Calculated properties

Calculations on Ta₃ZrC₄ in P6̄m2, No. 187 with r²SCAN yield a DOS within ~0.2 eV of E_F of 0.389 states/eV per atom.
Calculations on CaCu₄P₂ in R3̄m, No. 166 (+0.5% biaxial strain in the (0001) plane) with MS-B86bl yield a calculated band gap E_g of 0.0 eV.